G0W0 from r2SCAN (with r2SCAN's spin-orbit coupling added) predicts that AsSe<sub>2</sub> [P2<sub>1</sub>, monoclinic] has a computed least direct gap by G0W0 with spin-orbit coupling of 1.45 eV and a computed excess of the least direct gap over the band gap by G0W0 with spin-orbit coupling of 0.25 eV.

G0W0 from r2SCAN gives V<sub>2</sub>O<sub>5</sub> [F-43m, cubic] a computed least direct gap by G0W0 with spin-orbit coupling of 1.84 eV and a computed excess of the least direct gap over the band gap by G0W0 with spin-orbit coupling of 0.19 eV.